First-principles data

formula & space group & system & functional & remark & result \\
\hline
orthorhombic ordered Sn0.5Ge0.5 & Imm2 & uniaxial ε_[010] = +3.6%, ε_⊥ = 0 & r2SCAN & - & mean nearest-neighbour distance 2.644 Å; minimum distance from Sn to its nearest neighbors 2.671 Å; longest Sn bond length in the first coordination shell 2.808 Å \\
rock-salt TaC & Fm-3m & - & PBE & without LO-TO splitting & highest phonon wavenumber at q = 0 (without LO–TO splitting) 548 1/cm \\
tetragonal Li2LuInO4 & I-4m2 & - & PBEsol & doubtful & volume per atom 11.2 Å³ per atom \\
vacancy-ordered double perovskite Cs2SnBr6 & Fm-3m & lattice parameters set to Cs2SnCl6 values & LDA & - & computed smallest direct gap 0.180 eV \\
In2Ga2P3As & R3m & +3% uniaxial strain along [0001] & MACE-MPA-0 (machine-learned potential) & - & strain energy 6.839 meV atom⁻¹; uniaxial stress (+ tensile, − compressive) 3.004 GPa \\
TaMoN2 & P-6m2 & - & PBEsol & - & density of states N(E) averaged over approximately E_F ± 0.2 eV 0.522 states/eV per atom; average Fermi velocity 3.540 10⁵ m/s \\
σ-Ni2P2O7 & P21/c & -2% biaxial strain in the (001) plane & PBE+U & not the ground state & maximum spin magnetic moment on a single atom 1.745 μB \\
Co3N & P6322 & - & PBE & - & density of states N(E) averaged over approximately E_F ± 0.2 eV 1.211 states/eV per atom; near-E_F spin polarization -53.46 %; maximum spin magnetic moment on a single atom 1.014 μB \\
RhPt2 & P-3m1 & +2.25% biaxial strain in the (0001) plane, other dimensions held & r2SCAN & - & density of states N(E) averaged over approximately E_F ± 0.2 eV 1.898 states/eV per atom; average Fermi velocity 3.479 10⁵ m/s \\
YMn2O4 & C2/c & - & SevenNet-0 (machine-learned potential) & not the ground state & softest optical mode frequency at q = 0 (negative if unstable) 73.30 1/cm \\
BiFe2SbO6 & Cm & +1% biaxial strain in the (100) plane & PW91 & - & net magnetic moment μ 1.00 μB/atom \\
MoTe2 & - & isolated sheet, in-plane strain: +2%, biaxial & LAK & - & computed smallest direct gap 0.960 eV \\